Si dangling bond with one O and two C back-bonds close to the interface between a SiO2 overlayer and 3C-SiC(001), 0.8 Å into the 3C-SiC from interface 1, total charge 0, reaction: Si• + H2 → Si-H + H / LC-ωPBE (remark: one path at one site in one model; may include a change elsewhere in the stack; the products have a lower arrangement; the same calculation in HSE06 missed its lab check) / activation energy of the reverse reaction 0.12 eV
(0001) surface of α-Al2O3, hydroxylated with 15.3 bridging OH per nm², reaction O-WF5* + H2O → O-WF4(OH)* + HF (co-reactant's ligand exchange; following O-H* + WF6 → O-WF5* + HF; the grafted W is bonded to one O of the surface), simulation box cross-sectional area: 1.37 nm2 / rev-vdW-DF2//r2SCAN+rVV10 (remark: r2SCAN+rVV10 missed its lab check on barriers; other bonds change too) / transition-state energy relative to the adsorbed products 1.02 eV
amorphous Si3N4 with 4.3 NH2 and 4.3 NH per nm², etch step (*N)2(*NH)SiF + H2O(g) → (*N)2SiF(OH)···*NH2 (H2O adding across the Si-N back bond (to *NH)), at the Si that starts bonded to F at 1.61, N at 1.70, N at 1.78 and N at 1.82 Å, 1.16 nm² cell / r2SCAN+rVV10 (remark: this method missed its lab check on barriers; its edge-sharing tetrahedra may be unusually reactive; one patch of a glass that a learned potential made; one site of one small amorphous model; other bonds change too; the surface is metastable, as it has a lower form) / activation energy of the reverse reaction 4.06 eV
bare Si(100), with buckled dimers (p(2×2)), reaction HfCp(NMe2)3 → Hf(C5H5)(NMe2)2* + NMe2* (dissociative adsorption), 1.18 nm² cell / r2SCAN+rVV10 (remark: this method missed its lab check on barriers; a barrierless path may exist; a higher saddle may lie on the way; a lower path may exist; the saddle covers only a later part of the step; the saddle covers only part of the step) / reverse reaction barrier 0.62 eV
AsGaIn≡As• centre near the interface of Al2O3 on As-terminated In0.5Ga0.5As(001), 1.3 Å into the In0.5Ga0.5As from interface 1, the upper As-terminated (001) face of In0.5Ga0.5As against Al2O3, total charge 0, reaction: As• + NH3 → As-NH2 + H / RPBE (remark: one path at one site in one model; the released atom ends up bonded, not free; an end point may not be fully relaxed; may include a change elsewhere in the stack; more than one step, with one saddle converged; the path dips below its end; not checked against measurements) / activation energy of the reverse reaction 0.71 eV